Computed values

According to r²SCAN+rVV10, Gd impurity replacing Hf at the 180° DW on (010) in the polar o-phase (Pca2_1) of Hf0.5Zr0.5O2 (X2^- mode changes sign across the DW, polar layers unshifted (locally Pbca), [001] layered cation ordering, q = -1, site (0, 0, 0) in the nonpolar reference cell, 1 defect/53 Å² of DW) has a smallest Gd bond length, most stable domain-wall configuration of 2.19 Å, a Bader charge on Gd at the lowest-energy domain-wall site of 2.20 e, a shortest gadolinium bond in the energetically preferred domain of 2.18 Å and a Bader charge on Gd in the energetically favored domain of 2.20 e.